Calculations on Mo-doped Σ11 (113)[1-10] symmetric tilt grain boundary in fcc Rh (substituting on the most open Rh site, one solute atom per 0.84 nm²) with r2SCAN (remark: this method missed its lab check) yield a segregation energy from substitutional solution in bulk rhodium (negative when the solute is bound) of 0.11 eV. With r2SCAN, we obtain for interfacial Ru in the Rh(111)/Ti-TiN(111) coincidence interface (Ti-terminated TiN) (one solute atom per 1.00 nm², matched at 16:13 surface cells, rotated by 13.9°, TiN strained by -0.4% and -0.4%) (remark: not checked against measurements; an idealized interface, with no sites tried inside the TiN) a segregation energy at the most stable site, relative to a substitutional site in bulk Rh (negative = favorable segregation) of 0.10 eV.